DFT results

TaCoAg (Cmcm, no. 63), +1.6% uniaxial strain along [010], other dimensions held by DFT-r2SCAN → mean nearest-neighbour distance 2.529 Å, shortest Ag–X distance (X in the first shell) 2.578 Å, d$_{max}$ from Ag to its first coordination shell 3.394 Å
α-Fe2O3 (R-3c), at 2.5 GPa by r²SCAN+rVV10 (remark: doubtful: the run may have ended in a false, metastable or unconverged electronic or spin state) → net magnetic moment μ 1.1 μB/atom [experiment: Fe2O3 (α (hematite), R-3c) at ambient pressure: saturation moment per atom = 0.002 μB (in a saturating field, along perpendicular to [111], weak ferromagnetic moment of canted antiferromagnet)]